At the transition-state theory on RPBE//r²SCAN+rVV10 level, the etch step (*Si)GeHCl2 → *SiCl + GeHCl(g) (GeHCl leaving) on Si(111) with one H on each top Si atom (A = 1.15 nm² per surface cell) (remark: r2SCAN+rVV10 missed its lab check on barriers; the products lie above the transition state) shows a log10 of the rate constant for crossing the barrier (in s⁻¹) at 25 °C of -8.1, a log10 of the rate constant for crossing the barrier (in s⁻¹) at 250 °C of 0.9 and a log10 of the rate constant for crossing the barrier (in s⁻¹) at 600 °C of 5.8. At the transition-state theory on RPBE//r²SCAN+rVV10 level, the reaction Si2H5* + H* → SiH2* + SiH4(g) (elimination from an adsorbed fragment; the group's SiH3 leaves with the other site's H, and its Si atom bonds to that site) at two bonded surface atoms (Ge-Si2H5 and Ge-H) on H-terminated Si(110) (except at the reaction site) (lateral cell size 1.25 nm²) (remark: not checked against measurements; a lower path may exist) shows a log₁₀(k/s⁻¹) for barrier crossing at 400 °C of -4.7, a log₁₀(k/s⁻¹) for barrier crossing at 600 °C of -0.4, a log₁₀(k/s⁻¹) for barrier crossing at 800 °C of 2.3 and a log₁₀(k/s⁻¹) for barrier crossing at 1000 °C of 4.2. At the transition-state theory on HSE06-D3(BJ)//r²SCAN+rVV10 with a CCSD(T) cluster correction level, the etch step (*O)3Si(CH3) + HF(g) + HF(g) → (*O)2SiF(CH3) + *OH + HF(g) (HF breaking the Si-O back bond, with a second HF as the proton's relay) on a-SiO2 with 4.1 Si-CH3 groups/nm² (initial coordination shell of the reacting Si: 3 O at 1.61, 1.64 and 1.66 Å plus 1 C at 1.84 Å, scissile bond 1.66 Å, supercell area 1.45 nm²) (remark: r2SCAN+rVV10 missed its lab check on barriers; may include the release of crowding strain; one patch of a glass that a learned potential made; one site of one small amorphous model) shows a log10(k/s⁻¹) for barrier crossing from the adsorbed state at 25 °C of -9.6, a log10(k/s⁻¹) for barrier crossing from the adsorbed state at 250 °C of -0.9 and a log10(k/s⁻¹) for barrier crossing from the adsorbed state at 600 °C of 3.7.